According to BEEF-vdW on rescaled rev-vdW-DF2 geometries, out-diffusion of hydrogen at the (100) face of rhodium (hydrogen at 1.7 atoms/nm², resurfacing from the most favorable site at most 2.15 Å deep to the most favorable surface site) has an overall barrier (without zero-point energy) of 0.26 eV.